Computed values

r2SCAN+rVV10 predicts that initially bare Si0.5Ge0.5(100), with buckled dimers (p(2×2)), after adsorbing 4.9 H per nm² (1.23 nm² cell) (remark: one random arrangement of the alloy) has an average Bader charge on added H atoms coordinated to 1 Si of -0.67 e and a mean H-Si bond distance for added H coordinated to 1 Si of 1.493 Å. r2SCAN+rVV10 predicts that β-Si₃N₄(10-10) bearing 4.5 NH₂ and 4.5 NH per nm², following the adsorption of 0.8 HF per nm² (1.32 nm² supercell) has an average Bader charge on added F atoms coordinated to 1 Si of -0.89 e and a mean F-Si bond distance for added F coordinated to 1 Si of 1.622 Å. r2SCAN+rVV10 gives the clean (2×2) adatom-reconstructed Si(111) surface, with rest atoms, after uptake of 7.8 F atoms/nm² (1.53 nm² supercell) (remark: a rebuilt layer, which a real surface needn't reach) an average Bader charge on added F atoms coordinated to 1 Si of -0.87 e and a mean F-Si bond distance for added F coordinated to 1 Si of 1.599 Å. r2SCAN+rVV10 gives reconstructed clean C54-TiSi₂(001) after adsorption of 15.3 S per nm² (1.57 nm² supercell) (remark: a rebuilt layer, which a real surface needn't reach) an average Bader charge on added S atoms coordinated to 2 Si of -1.33 e and a mean S-Si bond distance for added S coordinated to 2 Si of 2.144 Å. r2SCAN+rVV10 gives initially bare Ru(0001), after adsorbing 7.9 I per nm² (0.76 nm² cell) an average Bader charge on added I atoms coordinated to 2 Ru of -0.19 e and a mean I-Ru bond distance for added I coordinated to 2 Ru of 2.719 Å. r2SCAN+rVV10 predicts that H-terminated Ge(100)-(2×1), one H per dimer atom, with 2.3 HCl per nm² adsorbed (1.28 nm² supercell) (remark: a rebuilt layer, which a real surface needn't reach) has an average Bader charge on added Cl atoms coordinated to 1 Ge of -0.56 e and a mean Cl-Ge bond distance for added Cl coordinated to 1 Ge of 2.186 Å. r2SCAN+rVV10 gives GaAs(110) slab, initially bare, with O surface coverage of 13.3 atoms per square nanometre (1.35 nm² supercell) (remark: a rebuilt layer, which a real surface needn't reach) an average Bader charge on added O atoms bonded to 1 As and 1 Ga of -1.26 e, a mean r_O–Ga for added O bound to 1 As and 1 Ga of 1.825 Å and a ⟨d_O–As⟩ for added O with 1 As and 1 Ga neighbors of 1.752 Å. r2SCAN+rVV10 predicts that initially unpassivated 4H-SiC(11-20) with 14.9 nm⁻² adsorbed S (1.07 nm² supercell) (remark: a rebuilt layer, which a real surface needn't reach) has an average Bader charge on added S atoms bonded to 1 C and 1 Si of -0.51 e, a mean r_S–Si for added S bound to 1 C and 1 Si of 2.172 Å and a ⟨d_S–C⟩ for added S with 1 C and 1 Si neighbors of 1.771 Å.